Calculated properties

PBEsol gives monoclinic ordered Hf$_{0.5}$Zr$_{0.25}$Ti$_{0.25}$O$_2$ (No. 6) (under biaxial strain of -2.4% in the (001) plane, other dimensions fixed) a ⟨d$_{NN}$⟩ of 2.010 angstrom, a shortest O–neighbor distance in the first coordination shell of 1.945 angstrom and a longest O bond length in the first coordination shell of 2.412 angstrom. r2SCAN gives an ultrathin sheet of MoSe$_2$ (biaxial in-plane strain ε = -2%) an ionization potential (IP) of 5.47 eV. TPSS predicts that trigonal HfMoN$_2$ (No. 164) has an electronic density of states near the Fermi level (within about 0.2 eV) of 0.265 states/eV per atom and a ⟨v$_F$⟩ of 3.849 10⁵ m/s. GLLB-SC predicts that trigonal S (No. 154) has a calculated E$_{gap}$ of 3.23 eV. Experimentally, S (Fddd) has a band gap of 2.5 eV. SevenNet-l3i5 (machine-learned potential) predicts that Pd8In2Se (P4/mmm) has an average volume per atom of 16.8 Å³ per atom. PET-OMAD-S (machine-learned potential) gives tetragonal LiBeP (No. 129) (under biaxial strain of +1.5% in the (001) plane, other dimensions fixed) a strain energy of 3.047 meV per atom and a mean in-plane normal stress in the tension-positive convention of 2.561 GPa. PBEsol+D3(BJ) predicts that Ga5PAs4 (Cm) has a directionally averaged hole effective mass (harmonic mean) of 0.110 m_e. PBEsol gives Hf2PtNiSn2 (R3m) an average volume per atom of 19.6 Å³ per atom. PBE+U predicts that YCu2Er (Fm-3m) (on the lattice of YCu2In) has an electronic density of states near the Fermi level (within about 0.2 eV) of 0.548 states/eV per atom, a ⟨v$_F$⟩ of 5.041 10⁵ m/s, a spin polarisation in the vicinity of the Fermi level of -3.82 % and a maximum local spin moment of 2.984 Bohr magnetons. PBEsol predicts that a sheet of HfSn2SSe5 (-0.75% biaxial strain in its plane) has a calculated E$_{gap}$ of 0.28 eV. PBEsol predicts that rhombohedral Hf$_2$Zr$_2$SnO$_{10}$ (No. 166) has an average volume per atom of 10.8 Å³ per atom. PBEsol gives CuPt-ordered GaP$_{0.5}$As$_{0.5}$ (+1% equibiaxial strain in (0001)) an out-of-plane strain normal to (0001) of -0.440 %. PBEsol predicts that α-quartz GeO$_2$ (No. 154) has an effective mass of electrons of 0.42 m_e. PBEsol predicts that rhombohedral Li$_2$MnTa$_3$O$_8$ (No. 160) (ε_[0001] = +2%, uniaxial) has an average transverse strain of -0.471 %. PBEsol predicts that Ni3Ag3Sn2 (P4mm) has an electronic density of states near the Fermi level (within about 0.2 eV) of 0.579 states/eV per atom. PBEsol gives tetragonal ordered Mg$_{0.5}$Zn$_{0.5}$O (No. 115) (+2.4% equibiaxial strain in (001)) an effective mass of electrons of 0.26 m_e. PBEsol gives orthorhombic MnFe$_2$PdB$_2$ (No. 35) (+3% equibiaxial strain in (100)) an electronic density of states near the Fermi level (within about 0.4 eV) of 0.792 states/eV per atom, a spin polarisation in the vicinity of the Fermi level of -2.96 %, a maximum local spin moment of 2.134 Bohr magnetons and a mean in-plane normal stress in the tension-positive convention of 11.72 GPa. WC predicts that rock-salt InN (Fm-3m) has a v$_L$ (polycrystal) of 6.026 km/s, a polycrystalline transverse sound velocity of 3.498 km/s and a Debye temperature from elastic constants of 493.5 K. Experimentally, InN (P63mc) has a Debye temperature of 660 K (calorimetric, fit over narrow temperature range, heat capacity Debye fit). PET-OMat-S (machine-learned potential) gives Mn2NiSn (Ama2) a bulk modulus B$_0$ of 67 GPa. PBEsol predicts that orthorhombic Li$_{12}$Mn$_4$SO$_{11}$ (No. 38) (remark: not the ground state) has a maximum local spin moment of 2.896 Bohr magnetons. PBEsol gives monoclinic CoPd$_2$Ni (No. 8) a ⟨d$_{NN}$⟩ (Pd site, 12-fold coordination) of 2.635 angstrom. SevenNet-l3i5 (machine-learned potential) gives Ti6GaAs (P-6m2) (+2% biaxial strain in the (0001) plane) a strain energy of 5.846 meV per atom and a mean in-plane normal stress in the tension-positive convention of 2.800 GPa. LDA gives cubic ZrI$_4$ (No. 215) (-2% equibiaxial strain in (001)) a directionally averaged hole effective mass (harmonic mean) of 0.888 m_e, a strain energy of 2.109 meV per atom and a mean in-plane normal stress in the tension-positive convention of -0.380 GPa. SevenNet-l3i5 (machine-learned potential) gives PtPdNi2Si4 (Pm) a formation energy per atom of -0.56 eV/atom.